First-principles data

DFT-LDA run on MnTiSr2O6 (space group I4/m), neutral Mn_Ti, 40-atom cell finished: calculated gap between filled and empty levels = 0.164 eV, calculated widest gap near the Fermi level = 0.210 eV
revTPSS run on TiSrO3 (space group P4/mmm), N_O (site 2 of 2), under +1% of biaxial strain in the (001) plane, 16.7% N finished: net spin moment of the cell = 1 μB, largest spin moment on one atom = 0.519 μB
PW91 run on GaAlP2 (space group Pmc21), (010) surface, 20.0 Å film finished: ionization potential = 5.47 eV
DFT (PBE) run on WSiC2 (space group R3m), N_C (4-fold site), 1 in 14 finished: density of states within about 0.4 eV of the Fermi level = 0.404 states/eV per atom
DFT (r2SCAN) run on Sn2Si5 (space group R3m), neutral V_Si (site 1 of 10), 42-atom cell finished: density of states within about 0.4 eV of the Fermi level = 0.158 states/eV per atom
PET-OMAD-S (machine-learned potential) run on PdAs2 (space group I4/mmm), neutral V_As, 27-atom cell, As-rich (remark: doubtful: it includes the strain energy of another functional's geometry) finished: defect formation energy = -0.05 eV
DFT (PBE) run on 3R-TaS2, two-dimensional (2D) nanosheet, 1 layer finished: density of states within about 0.2 eV of the Fermi level = 0.738 states/eV per atom
DFT-LDA run on Mo2S3Se (space group Pm), sheet, 2 layers finished: calculated smallest direct gap = 1.338 eV